First-principles data

We ran DFT-r2SCAN on Mg2VIr3 (P4/mmm) and found that its volume is 14.3 A^3/atom.
We ran DFT-r2SCAN on Sr$_{3}$MoO$_{6}$ (No. 1) and found that its ΔH$_{f}$ is -2.87 eV atom⁻¹.
When the (11-21) surface of BaPt3Zn2 (P6/mmm) is calculated with DFT-r2SCAN, the work function Φ is 3.67 eV.
When CsGaP (No. 132) is calculated with DFT-r2SCAN, the mass density is 2.70 g/cc, the E$_{hull}$ (compound itself excluded from the hull) is 144 meV per atom and the E$_{coh}$ per atom is 2.69 eV atom⁻¹.
We ran DFT-r2SCAN on the (10$\bar{1}$1) surface of Th$_{2}$Zn$_{17}$ (No. 166) and found that its work function Φ is 3.97 eV.
When Cu2MnSnO4 (P2/m) is calculated with r2SCAN+U, the maximum local magnetic moment is 4.26 μB, the spontaneous magnetization is 0.00 T and the energy change from FM to the most stable non-FM ordering is -5 meV per magnetic atom.
We ran DFT-r2SCAN on Ca7MgPd (F-43m) and found that its compression modulus is 21 GPa.
When the (110) surface of Cs$_{2}$AlTe$_{2}$I (No. 119) is calculated with DFT-r2SCAN, the surface formation energy is 0.19 J m-2.
When rhombohedral lithium nitrate (LiNO₃) (R3̄c) is calculated with DFT-r2SCAN, the mass density is 2.42 g/cc, the E$_{hull}$ (compound itself excluded from the hull) is -271 meV per atom and the E$_{coh}$ per atom is 3.98 eV atom⁻¹. Experimentally, it has a density of 2.38 g/cm³ (hexagonal).
When Sc$_{2}$(CN$_{2}$)$_{3}$ (No. 167) is calculated with DFT-HSE06, the calculated E$_{gap}$ is 4.67 eV.
When Ag$_{2}$AuGe$_{2}$Si$_{3}$P$_{6}$ (No. 121) is calculated with DFT-HSE06, the calculated minimum direct band gap is 0.91 eV.
We ran DFT-r2SCAN on CuNi$_{8}$F$_{24}$ (No. 47) and found that its total magnetic moment per atom is 0.27 μ_B/atom.
We ran DFT-r2SCAN on the (111) surface of Ni$_{2}$BeSi (No. 225) (without spin polarization) and found that its surface formation energy is 1.98 J m-2.
When calcite (CaCO$_{3}$) (temperature: 300) is calculated with DFT-r2SCAN, the lattice thermal conductivity along [001] at 300 K obtained by solving the BTE with r2SCAN force constants is 2.94 W m⁻¹ K⁻¹. In the lab, it shows a thermal conductivity of 5.5 W/(m K) (calcite, along c, 273 K).
We ran DFT-HSE06 on LaNdO$_{2}$(O$_{2}$) (No. 8) (temperature: 300) and found that its κ$_{L}$ along the highest-κ$_{L}$ direction (BTE, HSE06, 300 K) is 9.47 W m⁻¹ K⁻¹, its mean lattice contribution to the thermal conductivity at 300 K with all elements monoisotopic (Boltzmann equation, HSE06) is 8.48 W m⁻¹ K⁻¹, its four-phonon scattering fraction for heat-carrying phonons at 300 K (BTE, HSE06) is 4.8 %, its phonon MFP at 50% of cumulative κ$_{L}$ at 300 K from the HSE06 Boltzmann transport equation is 32.4 nm, its phonon thermal conductivity along a at 300 K from the BTE with HSE06 force constants is 9.15 W m⁻¹ K⁻¹ and its lattice thermal conductivity along the b axis at 300 K from the Boltzmann transport equation with HSE06 is 9.35 W m⁻¹ K⁻¹.
When SiTe (No. 160) is calculated with r2SCAN+rVV10, the volume is 24.7 A^3/atom.
When ZrTiO$_{4}$ (No. 5) is calculated with DFT-r2SCAN, the total magnetic moment per atom is 0.00 μ_B/atom.
When Ba$_{3}$HgAl$_{2}$O$_{5}$Te (No. 198) is calculated with DFT-r2SCAN, the calculated minimum direct band gap is 2.67 eV.
We ran DFT-r2SCAN on the (100) surface of PdZn (No. 65) and found that its surface formation energy is 1.17 J m-2.
We ran r2SCANh on BaTi$_{2}$SnO$_{6}$ (No. 160) and found that its calculated minimum direct band gap is 2.72 eV, its calculated SOC-corrected band gap is 2.54 eV, its mass density is 5.82 g/cc and its E$_{hull}$ (compound itself excluded from the hull) is 89 meV per atom.
When ZrMoSn (No. 139) is calculated with DFT-r2SCAN, the mass density is 8.29 g/cc, the E$_{hull}$ (compound itself excluded from the hull) is 138 meV per atom, the E$_{coh}$ per atom is 5.12 eV atom⁻¹ and the D(E$_{F}$) is 0.78 per eV per atom.
We ran HSEsol on Li$_{2}$Ti$_{3}$Pd$_{2}$AuIn$_{3}$ (No. 44) and found that its volume is 16.6 A^3/atom.
When BaSnO$_{2}$S (No. 123) is calculated with DFT-HSE06, the calculated E$_{gap}$ is 0.00 eV.
When KBaFeWO$_{5}$F (No. 5) (temperature: 300) is calculated with r2SCAN+U, the Γ$_{4ph}$/Γ$_{total}$ of heat-carrying phonons at 300 K (r2SCAN+U, BTE) is 7.2 % and the mean free path at which the normalized cumulative κ$_{ph}$ reaches 0.5 at 300 K in r²SCAN+U BTE calculations is 20.5 nm.